DFT results

According to LAK on r²SCAN geometries, an O atom (bonded to 3 In and 1 Ga; 3.20 Å from the defect) at interstitial H (charge -1; as a hydroxyl; nearest metals Ga at 2.3 Å, In at 2.5 Å, In at 2.5 Å, In at 2.8 Å and Ga at 2.9 Å) in amorphous phase of In-Ga-Zn-O with 3:1:1 cation stoichiometry (remark: such values missed their lab check; a learned potential made the glass; it may ionize in a larger cell; metals trap two of the electrons, and in HSE06 such forms are almost never as stable as charge +1; includes a lasting rearrangement of the glass) has a ¹⁷O quadrupole coupling constant (C_Q) of -3.16 MHz.